Calculated properties

HSE gives the (100) surface of Mg2TiO4 [P4122] (ending in 2 O over 2 Ti, from the bulk band edges) an ionization energy of 8.07 eV. r²SCAN predicts that the (110) surface of Sr2PtIrO6 [C2/m] (ending in Pt over O, from the bulk band edges) has an ionization energy of 4.72 eV. r2SCAN+U gives a (110) slab of CuNiO₂ [C2/m] (terminated by O over CuNi, from the bulk band edges) an ionization energy of 6.66 eV. HSE gives a (110) slab of Cu₂HgGeTeS₃ [Cm] (terminated by half a plane of Hg over Te, from the bulk band edges) an ionization energy of 4.84 eV. HSE gives a (100) slab of titanium triselenide [P2₁/m] (terminated by Se over Se and Ti, from the bulk band edges) an ionization energy of 4.91 eV. HSE gives a (010) slab of molybdic anhydride [Pc] (terminated by O over half a plane of O and O, from the bulk band edges) an ionization energy of 9.82 eV. As measured, MoO3 (Pnma) has an ionisation energy of 9.5 eV. HSE gives a (010) slab of ZnB₃O₄(OH)₃ [P2₁/c] (terminated by B over OH, from the bulk band edges) an ionization energy of 8.18 eV. HSE gives a (110) slab of lanthanum zirconium oxide [C2/m] (terminated by O over O and La, from the bulk band edges) an ionization energy of 7.40 eV.